Computed values

La$_{6}$Zn$_{5}$Si (space group Cmmm)
functional: r²SCAN
5d orbital population per La atom (occupied states): 2.6
occupied La 5d band center relative to the Fermi level: -1.66 eV
4f orbital population per La atom (occupied states): 0.2
occupied La 4f band center relative to the Fermi level: -0.98 eV
3d orbital population per Zn atom (occupied states): 9.9
occupied Zn 3d band center relative to the Fermi level: -7.19 eV

Rb$_{2}$ZnMnF$_{6}$ (space group Fm$\bar{3}$m)
functional: r²SCAN+U
4p orbital population per Rb atom (occupied states): 6.0
Rb 4p-band center vs. VBM (occupied states): -9.40 eV
3d orbital population per Zn atom (occupied states): 10
Zn 3d-band center vs. VBM (occupied states): -4.75 eV
3d orbital population per Mn atom (occupied states): 5.1
Mn 3d-band center vs. VBM (occupied states): -1.96 eV

Sc$_{3}$IrSi$_{3}$ (space group Pnma)
functional: r²SCAN
3d orbital population per Sc atom (occupied states): 1.9
occupied Sc 3d band center relative to the Fermi level: -2.13 eV
5d orbital population per Ir atom (occupied states): 8.1
occupied Ir 5d band center relative to the Fermi level: -3.49 eV
3p orbital population per Si atom (occupied states): 3.1
occupied Si 3p band center relative to the Fermi level: -3.56 eV

Zr$_{2}$TiNi$_{3}$PdAs$_{4}$ (space group Pm)
functional: r²SCAN
4d orbital population per Zr atom (occupied states): 3.1
occupied Zr 4d band center relative to the Fermi level: -2.96 eV
3d orbital population per Ti atom (occupied states): 3.0
occupied Ti 3d band center relative to the Fermi level: -2.29 eV
3d orbital population per Ni atom (occupied states): 8.9
occupied Ni 3d band center relative to the Fermi level: -2.19 eV